{"formula": "amorphous ZrO2", "case": "reaction Zr-O + H2 → Zr-H + H-O of one molecule with one Zr-O bond, at one 2.02 Å bond picked as typical, with the attacked Zr bonded to 7 O, and the leaving O to 3 Zr at angles of 107° and 145° to the bond, in the product", "xc": "r2SCAN+rVV10", "remark": "a learned potential made the glass; other bonds change too; the attacked bond doesn't fully break", "net Bader charge of the zirconium atom under attack [e]": 2.62, "net Bader charge on the departing O [e]": -1.33, "Bader charge of the molecule-derived attacking H [e]": -0.57, "Bader effective charge of the H atom that undergoes transfer [e]": 0.64}